Computed values

| Compound | Space group | measured | Theory | Result |
|---|---|---|---|---|
| Au4InGa2 | No. 166 | - | DFT-r2SCAN | electric field gradient V_zz at In -5.93 ×10²¹ V/m²; In quadrupolar asymmetry parameter η_Q 0.00; size of the In NMR quadrupolar coupling C_Q 111 MHz; maximum indium nuclear quadrupole resonance (NQR) frequency 18.5 MHz; electric field gradient V_zz at Ga 1.61 ×10²¹ V/m²; Ga quadrupolar asymmetry parameter η_Q 0.00 |
| Li4FeNbTe2O12 | P1 | - | r2SCAN+U | E_f -1.97 eV per atom |
| Mg2AgGaAl | P21/m | - | DFT-r2SCAN | reflectivity at 450 nm 76 %; reflectivity at 550 nm 72 %; reflectivity at 633 nm 66 %; reflectivity at 650 nm 65 % |
| La2Au6Si3 | P-62m | - | DFT-r2SCAN | spectral extent of optical hyperbolicity 0.00 eV; mean ε2 over 800–2500 nm (interband only, no Drude term) 40 |
| Ca2PtGe | No. 38 | - | DFT-r2SCAN | unscreened plasma frequency 3.65 eV; rms band velocity at the Fermi level 4.96 ×10⁵ m/s; ρ_0λ product 20.1 ×10⁻¹⁶ Ω m²; ħω_p,min 1.96 eV; largest principal plasma frequency 5.48 eV; product of resistivity and electron mean free path along the most favourable axis 9.78 ×10⁻¹⁶ Ω m² |
| AlVO4 | No. 82 | - | DFT-r2SCAN | avg. Bader charge (Al) 2.59 e; avg. Bader charge (V) 2.37 e; avg. Bader charge (O) -1.24 e |
| Ta6S | No. 2 | - | DFT-r2SCAN | interband part of Im ε(ω) at a photon energy of 0.5 eV 79; interband part of Im ε(ω) at a photon energy of 0.75 eV 48; interband part of Im ε(ω) at a photon energy of 1 eV 38; interband part of Im ε(ω) at a photon energy of 1.25 eV 36; interband part of Im ε(ω) at a photon energy of 1.5 eV 33; interband part of Im ε(ω) at a photon energy of 2 eV 28 |
| RbVBP2O8(OH) | No. 14 | - | r2SCAN+U | elastic modulus c44 28.4 GPa; elastic modulus c55 31.7 GPa; elastic modulus c66 53.0 GPa; elastic modulus c15 17.7 GPa; elastic modulus c25 18.2 GPa; elastic modulus c35 13.7 GPa |
| Ti2RhPd | No. 123 | - | DFT-r2SCAN | normalized volume derivative of the magnetic moment, (V/M)(dM/dV) 1.54; bulk modulus −V(∂P/∂V) 180 GPa |
| AgAu(CN)4 | No. 13 | - | DFT-r2SCAN | first-neighbor distance r(C–N) 1.15 Å; first-neighbor distance r(Au–C) 1.99 Å; first-neighbor distance r(Ag–N) 2.19 Å |
| NaFeAmWO6 | No. 4 | - | r2SCAN+U | spin splitting between the valence band edges 1.21 eV; opposite-spin conduction band edge above the CBM 1.45 eV |
| beta-NaVO3 | Pnma | density = 2.92 g/cm³ (β, metamunirite, calculated from unit cell, X-ray) | DFT-r2SCAN | shear modulus G 23.0 GPa; Young's modulus (Y) 57.0 GPa; Poisson's ratio σ 0.24; crystallographic density D_x 2.96 g/cc; bulk modulus −V(∂P/∂V) 27.8 GPa; Ranganathan–Ostoja-Starzewski anisotropy index 1.7 |